Calculated properties

rock-salt ThGe by r2SCAN -> interband ε2 at 3 eV 13, interband ε2 at 5 eV 7.8
SrNi₃Sn₂ [P6₃/mmc, hexagonal] by r2SCAN -> interband ε2 at 3 eV 7.5, interband ε2 at 5 eV 7.4
ScHf₂Rh₃ [P4/mmm, tetragonal] by r2SCAN -> interband ε2 at 3 eV 7.8, interband ε2 at 5 eV 13
MgRh4Zn2Sn [R-3m] by r2SCAN -> interband ε2 at 3 eV 9.6, interband ε2 at 5 eV 6.7
BaPt₃GeP [Cmcm, orthorhombic] by r2SCAN -> interband ε2 at 0.5 eV 20, interband ε2 at 0.75 eV 12, interband ε2 at 1 eV 10, interband ε2 at 1.25 eV 16, interband ε2 at 1.5 eV 17, interband ε2 at 2 eV 15
Ta₂Nb₅Pd₂ [P1̄, triclinic] by r2SCAN -> interband ε2 at 0.5 eV 147, interband ε2 at 0.75 eV 92, interband ε2 at 1 eV 62, interband ε2 at 1.25 eV 47, interband ε2 at 1.5 eV 37, interband ε2 at 2 eV 25
RhRuO4 [Cmmm] by r2SCAN -> interband ε2 at 3 eV 9.1, interband ε2 at 5 eV 5.6
Cr3Si-type Nb₃Si by r2SCAN -> interband ε2 at 0.5 eV 83, interband ε2 at 0.75 eV 56, interband ε2 at 1 eV 43, interband ε2 at 1.25 eV 51, interband ε2 at 1.5 eV 36, interband ε2 at 2 eV 25
LaNi₃Au₂ [P6/mmm, hexagonal] by r2SCAN -> interband ε2 at 0.5 eV 52, interband ε2 at 0.75 eV 61, interband ε2 at 1 eV 43, interband ε2 at 1.25 eV 35, interband ε2 at 1.5 eV 25, interband ε2 at 2 eV 21
SrBiAuSe₃ [P2₁/m, monoclinic] by r²SCAN+rVV10 -> interband ε2 at 0.5 eV 27, interband ε2 at 0.75 eV 4.8, interband ε2 at 1 eV 2.3, interband ε2 at 1.25 eV 2.2, interband ε2 at 1.5 eV 3.2, interband ε2 at 2 eV 4.4
Ca4ZnIn3 [P4/mmm] by r2SCAN -> interband ε2 at 3 eV 7.4, interband ε2 at 5 eV 4.3
SrRuSi₃ [I4mm, tetragonal] by r2SCAN -> interband ε2 at 0.5 eV 111, interband ε2 at 0.75 eV 65, interband ε2 at 1 eV 31, interband ε2 at 1.25 eV 28, interband ε2 at 1.5 eV 33, interband ε2 at 2 eV 15
HfNb2Si [Cmcm] by r2SCAN -> interband ε2 at 3 eV 15, interband ε2 at 5 eV 11
Sc₆MoBi₂ [P6̄2m, hexagonal] by r2SCAN -> interband ε2 at 0.5 eV 46, interband ε2 at 0.75 eV 35, interband ε2 at 1 eV 26, interband ε2 at 1.25 eV 23, interband ε2 at 1.5 eV 26, interband ε2 at 2 eV 17
Ba2Mo3As3 [P-6m2] by r2SCAN -> interband ε2 at 0.5 eV 8.7, interband ε2 at 0.75 eV 5.6, interband ε2 at 1 eV 6.7, interband ε2 at 1.25 eV 7.2, interband ε2 at 1.5 eV 8.6, interband ε2 at 2 eV 13
AcNiSi₃ [I4mm, tetragonal] by r2SCAN -> interband ε2 at 3 eV 20, interband ε2 at 5 eV 11
Ti2Ir3Al [Cmmm] by r2SCAN -> interband ε2 at 3 eV 23, interband ε2 at 5 eV 14
BaLaZn10 [Pmmm] by r2SCAN -> interband ε2 at 0.5 eV 63, interband ε2 at 0.75 eV 46, interband ε2 at 1 eV 32, interband ε2 at 1.25 eV 34, interband ε2 at 1.5 eV 34, interband ε2 at 2 eV 32
Sc₂PtSn [P2₁/m, monoclinic] by r2SCAN -> interband ε2 at 0.5 eV 28, interband ε2 at 0.75 eV 42, interband ε2 at 1 eV 45, interband ε2 at 1.25 eV 35, interband ε2 at 1.5 eV 25, interband ε2 at 2 eV 20
ThCu4Al8 [I4/mmm] by r2SCAN -> interband ε2 at 3 eV 17, interband ε2 at 5 eV 7.5
ordered Ba₀.₅Sr₀.₅ [P6̄m2, hexagonal] by r2SCAN -> interband ε2 at 3 eV 2.5, interband ε2 at 5 eV 1.5
La₆Cu₅Au [Immm, orthorhombic] by r2SCAN -> interband ε2 at 0.5 eV 36, interband ε2 at 0.75 eV 25, interband ε2 at 1 eV 20, interband ε2 at 1.25 eV 16, interband ε2 at 1.5 eV 14, interband ε2 at 2 eV 15
IrB [P63/mmc] by r2SCAN -> interband ε2 at 3 eV 20, interband ε2 at 5 eV 14
MoRh4 [I4/m] by r2SCAN -> interband ε2 at 3 eV 25, interband ε2 at 5 eV 5.4
HfNbSe₄ [C2/m, monoclinic] by r²SCAN+rVV10 -> interband ε2 at 0.5 eV 3.5, interband ε2 at 0.75 eV 6.0, interband ε2 at 1 eV 7.2, interband ε2 at 1.25 eV 10, interband ε2 at 1.5 eV 11, interband ε2 at 2 eV 7.4
MoFe₂Rh₅ [I4/mmm, tetragonal] by r2SCAN -> interband ε2 at 3 eV 24, interband ε2 at 5 eV 6.3
WRu₃ [I4/mmm, tetragonal] by r2SCAN -> interband ε2 at 3 eV 30, interband ε2 at 5 eV 11
Cu2CdMnS4 [I-42m] by r2SCAN -> interband ε2 at 3 eV 4.5, interband ε2 at 5 eV 3.0
SrAu₆Ga [R3̄m, rhombohedral] by r2SCAN -> interband ε2 at 3 eV 7.8, interband ε2 at 5 eV 4.6
La3Mg2Ag [Cmmm] by r2SCAN -> interband ε2 at 0.5 eV 58, interband ε2 at 0.75 eV 35, interband ε2 at 1 eV 32, interband ε2 at 1.25 eV 33, interband ε2 at 1.5 eV 25, interband ε2 at 2 eV 14
Zr2NbGe2 [P4/mbm] by r2SCAN -> interband ε2 at 0.5 eV 44, interband ε2 at 0.75 eV 33, interband ε2 at 1 eV 33, interband ε2 at 1.25 eV 28, interband ε2 at 1.5 eV 22, interband ε2 at 2 eV 17
Pt₉Ga₂Sb [P4/mmm, tetragonal] by r2SCAN -> interband ε2 at 0.5 eV 22, interband ε2 at 0.75 eV 18, interband ε2 at 1 eV 21, interband ε2 at 1.25 eV 24, interband ε2 at 1.5 eV 34, interband ε2 at 2 eV 42